1. C15 ScAl2, hafnium at the scandium position, 1 in 8: PBEsol average DOS within approximately ±0.4 eV of the Fermi level 0.527 states/eV per atom
2. monoclinic Sn4Ge5Si7 (Cm), neutral antisite germanium on the silicon sublattice (site 3 of 7), 32-atom cell: r2SCAN avg. 1NN radial relaxation around the defect (+ outward, − inward) 0.028 angstrom, maximum displacement of a host atom from its unrelaxed position 0.036 angstrom
3. cubic ScAgCuIn intermetallic (F-43m), (1 1 0) slab, 13.8 Å film: AM05 (remark: doubtful: it includes the strain energy of another functional's geometry) surface energy σ 1.44 J/m²
4. Hf7ZrN8 (P-1), S substituting for N (site 3 of 4), 1 in 16: r2SCAN (remark: doubtful) substitutional energy 2.69 eV
5. tetragonal MgY4Ga3 intermetallic (P4/mmm), zinc at the magnesium position, 1 in 4: r2SCAN+SOC average DOS within approximately ±0.4 eV of the Fermi level 0.500 states/eV per atom
6. monoclinic TiTa2C2 (titanium tantalum carbide) (C2/c), (1 1 0) slab, 13.3 Å film: r2SCAN work function φ 3.75 eV
7. rhombohedral MgMnIn4Se8 (magnesium manganese indium selenide) (R3m), bismuth at the selenium position (next to 3 In and 1 Mg), 1 in 16: r2SCAN+rVV10 (remark: not the ground state) average DOS within approximately ±0.4 eV of the Fermi level 0.175 states/eV per atom, spin polarization near the Fermi level 45.31 %, total magnetization of the cell 9.136 Bohr magnetons, maximum site-projected spin moment 4.523 Bohr magnetons
8. Ba6HfZr3O14 (Amm2): r2SCAN density ρ 6.487 g/cc, mean nearest-neighbour distance 2.257 angstrom, cell length a 5.930 angstrom, unit cell dimension b 5.930 angstrom, c-axis length 21.84 angstrom, average distance d_avg from Hf to the 6 nearest atoms 2.085 angstrom